{"compound": "Ga2Ge2Se2S3", "space_group": "P3m1, no. 156", "method": "DFT-LDA", "density of states at the Fermi level [states/eV per atom]": 0.166}